Calculated properties

formula; symmetry; case; method; remark; result; expt.
CaIrO3-type gallium sesquioxide; -; -; r2SCAN+D4; -; enthalpy of formation -1.87 eV atom⁻¹; Ga2O3 (C2/m): formation enthalpy = -1079.5 kJ/mol
monoclinic Al₃B₅N₈; C2; -; rev-vdW-DF2; -; CBM effective mass 1.00 m_0; -
TlI; -; sheet, +4.5% biaxial strain in its plane; DFT (PBEsol); -; "strain energy per atom 19.94 meV/atom; mean in-plane 2D stress (positive = tensile) 1.103 N/m"; -
orthorhombic ZrTiSi₂; Pmn2₁; -; TPSS; -; D(E) averaged from about 0.2 eV below to about 0.2 eV above E_F 0.288 states/eV per atom; -
Mo2SSe3; -; sheet, +3.2% uniaxial strain along a shortest lattice vector, other dimensions held; Stillinger-Weber (force field); -; "strain energy per atom 9.827 meV/atom; σ_2D (uniaxial, tensile positive) 3.108 N/m"; -
antifluorite sodium monosulfide; -; (001) plane strained biaxially by -1.6%; DFT (PBE); -; "strain energy per atom 2.606 meV/atom; average in-plane normal stress (+ tensile, − compressive) -1.012 GPa"; -
tetragonal K₂CdSiSe₄; I4̄; +1.5% strain along the [110] axis, no transverse cell relaxation; PET-OMAD-S (machine-learned potential); without LO-TO splitting; highest optical phonon frequency at Γ 403 cm-1; -
MoAl2; Fm-3m; -; SevenNet-l3i5 (machine-learned potential); -; volume per atom 19.2 Å³/atom; -